[HSE06@PBE] AgBiS2 (R-3m), (11-20) surface, 8.0 Å film: calculated minimum direct energy gap = 1.509 eV
[r2SCAN+D4] Sb2Se3 (Pnma): calculated minimum direct energy gap = 1.171 eV [observed: smallest direct gap 1.17 eV (orthorhombic, 298 K)]